Task: estimate the HSE result for Ti3SiO8 in Pm.
Answer: calculated E_gap 4.29 eV